Crystal & Space group & Theory & Result \\
\hline
strontium europium neptunium oxide (SrEu2NpO6) & No. 12 & r2SCAN+U & number of 5f electrons per neptunium atom in filled states 3.6; centre of gravity of the occupied Np 5f states with respect to the Fermi energy -2.13 eV; number of 2p electrons per oxygen atom in filled states 4.8; centre of gravity of the occupied O 2p states with respect to the Fermi energy -3.48 eV \\
magnesium zirconium germanide (MgZr2Ge2) & No. 127 & r2SCAN & number of 4d electrons per zirconium atom in filled states 3.3; centre of gravity of the occupied Zr 4d states with respect to the Fermi energy -2.13 eV; number of 4s electrons per germanium atom in filled states 1.4; centre of gravity of the occupied Ge 4s states with respect to the Fermi energy -9.10 eV; number of 4p electrons per germanium atom in filled states 3.2; centre of gravity of the occupied Ge 4p states with respect to the Fermi energy -3.04 eV \\
Sc-Pd-Ga compound Sc5Pd2Ga5 & No. 71 & r2SCAN & number of 4p electrons per gallium atom in filled states 2.5; centre of gravity of the occupied Ga 4p states with respect to the Fermi energy -2.55 eV \\
KGaP2O7 & P21/c & r2SCAN & number of 3p electrons per potassium atom in filled states 6.0; centre of gravity of the occupied K 3p states with respect to the top of the valence band -10.98 eV; number of 4s electrons per gallium atom in filled states 0.5; centre of gravity of the occupied Ga 4s states with respect to the top of the valence band -7.62 eV; number of 4p electrons per gallium atom in filled states 0.8; centre of gravity of the occupied Ga 4p states with respect to the top of the valence band -5.40 eV \\
terbium rhodium antimonide (Tb4Rh7Sb6) & No. 229 & r2SCAN & number of 5d electrons per terbium atom in filled states 2.2; centre of gravity of the occupied Tb 5d states with respect to the Fermi energy -3.22 eV; number of 4d electrons per rhodium atom in filled states 8.4; centre of gravity of the occupied Rh 4d states with respect to the Fermi energy -2.82 eV; number of 5s electrons per antimony atom in filled states 1.5; centre of gravity of the occupied Sb 5s states with respect to the Fermi energy -10.53 eV \\
Pa2NHSe2 & Ibam & r2SCAN & number of 6d electrons per protactinium atom in filled states 2.0; centre of gravity of the occupied Pa 6d states with respect to the Fermi energy -4.53 eV; number of 5f electrons per protactinium atom in filled states 1.7; centre of gravity of the occupied Pa 5f states with respect to the Fermi energy -1.75 eV; number of 2p electrons per nitrogen atom in filled states 3.7; centre of gravity of the occupied N 2p states with respect to the Fermi energy -4.34 eV \\
LaRh3Ge2 & Imma & r2SCAN & number of 4s electrons per germanium atom in filled states 1.3; centre of gravity of the occupied Ge 4s states with respect to the Fermi energy -9.68 eV; number of 4p electrons per germanium atom in filled states 2.7; centre of gravity of the occupied Ge 4p states with respect to the Fermi energy -4.00 eV \\
SrLaMnWO6 & No. 82 & r2SCAN+U & number of 5d electrons per tungsten atom in filled states 3.3; centre of gravity of the occupied W 5d states with respect to the top of the valence band -5.48 eV; number of 2p electrons per oxygen atom in filled states 5.0; centre of gravity of the occupied O 2p states with respect to the top of the valence band -4.54 eV \\
Pt-Cu-Sn compound Pt6CuSn & No. 225 & r2SCAN & number of 5p electrons per tin atom in filled states 2.5; centre of gravity of the occupied Sn 5p states with respect to the Fermi energy -5.47 eV \\
BaIr2AsP & No. 107 & r2SCAN & number of 5p electrons per barium atom in filled states 6.0; centre of gravity of the occupied Ba 5p states with respect to the Fermi energy -14.27 eV; number of 5d electrons per iridium atom in filled states 7.9; centre of gravity of the occupied Ir 5d states with respect to the Fermi energy -3.85 eV; number of 4s electrons per arsenic atom in filled states 1.7; centre of gravity of the occupied As 4s states with respect to the Fermi energy -12.18 eV \\
gadolinium yttrium fluoride (GdYF6) & No. 174 & r2SCAN & number of 5d electrons per gadolinium atom in filled states 0.9; centre of gravity of the occupied Gd 5d states with respect to the top of the valence band -2.39 eV; number of 4f electrons per gadolinium atom in filled states 7.0; centre of gravity of the occupied Gd 4f states with respect to the top of the valence band -0.59 eV; number of 4d electrons per yttrium atom in filled states 0.9; centre of gravity of the occupied Y 4d states with respect to the top of the valence band -2.37 eV \\
cubic Mn3B7O13Br & - & r2SCAN+U & number of 3d electrons per manganese atom in filled states 5.2; centre of gravity of the occupied Mn 3d states with respect to the top of the valence band -2.57 eV; number of 2p electrons per boron atom in filled states 1.1; centre of gravity of the occupied B 2p states with respect to the top of the valence band -6.87 eV; number of 2p electrons per oxygen atom in filled states 5.0; centre of gravity of the occupied O 2p states with respect to the top of the valence band -4.66 eV \\
Li4CoSiO6 & No. 5 & r2SCAN+U & number of 3d electrons per cobalt atom in filled states 7.0; centre of gravity of the occupied Co 3d states with respect to the top of the valence band -3.39 eV; number of 3p electrons per silicon atom in filled states 0.8; centre of gravity of the occupied Si 3p states with respect to the top of the valence band -4.89 eV; number of 2p electrons per oxygen atom in filled states 5.1; centre of gravity of the occupied O 2p states with respect to the top of the valence band -2.81 eV \\
potassium cadmium oxide (K2Cd2O3) & No. 14 & r2SCAN & number of 3p electrons per potassium atom in filled states 6.0; centre of gravity of the occupied K 3p states with respect to the top of the valence band -12.79 eV; number of 4d electrons per cadmium atom in filled states 9.9; centre of gravity of the occupied Cd 4d states with respect to the top of the valence band -6.75 eV; number of 2p electrons per oxygen atom in filled states 5.3; centre of gravity of the occupied O 2p states with respect to the top of the valence band -1.38 eV \\
Mn-Pt-Cu compound MnPt4Cu & No. 11 & r2SCAN & number of 3d electrons per manganese atom in filled states 5.5; centre of gravity of the occupied Mn 3d states with respect to the Fermi energy -2.98 eV; number of 5d electrons per platinum atom in filled states 9.0; centre of gravity of the occupied Pt 5d states with respect to the Fermi energy -3.38 eV; number of 3d electrons per copper atom in filled states 9.7; centre of gravity of the occupied Cu 3d states with respect to the Fermi energy -2.40 eV \\
C10H4Cl4O2 & No. 88 & r2SCAN+rVV10 & number of 3p electrons per chlorine atom in filled states 5.0; centre of gravity of the occupied Cl 3p states with respect to the top of the valence band -2.84 eV \\